DFT results

formula & case & theory & remark & ²⁷Al isotropic hyperfine coupling constant [MHz] & ²⁷Al dipolar hyperfine coupling b (A∥ = a_iso + 2b) [MHz] \\
\hline
w-AlN & complex formed by a Ga-for-Al substitution and interstitial H, charge 0, spin 1/2, about Cs symmetry, nucleus: Al with 4 N at 1.90 to 1.92 Å and 1 H at 1.97 Å, 1.97 Å from the atom with the most spin, mean of 2 alike & PBEsol on HSE06 geometries & this charge is never the stable one; the isotropic part lacks core polarization & -1.00 & 1.55 \\